{"compound": "monoclinic MgSc3Zr2N6", "space_group": "C2/m, monoclinic", "method": "r²SCAN", "net magnetization [μB per atom]": 0.00}